- Sr$_2$CoO$_2$Cl$_2$ (No. 139): HSE calculated energy band gap 4.08 eV
- C12H8Ca2O6 (P21/c): HSE calculated energy band gap 3.46 eV
- C$_{13}$H$_{14}$F$_3$NO$_3$ (No. 4): HSE calculated energy band gap 4.84 eV
- LaZr$_3$N$_4$ (No. 194): HSE calculated energy band gap 0.00 eV
- K$_6$U$_5$O$_{15}$(AsO$_4$)$_2$ (No. 14): HSE calculated energy band gap 3.81 eV
- MgCrV(PO$_4$)$_2$F$_2$ (No. 2): HSE calculated energy band gap 3.28 eV
- MgCdSnF$_6$ (No. 149): r²SCAN calculated energy band gap 3.53 eV
- Sr2Cu4AgAs3 (P-4m2): HSE calculated energy band gap 0.00 eV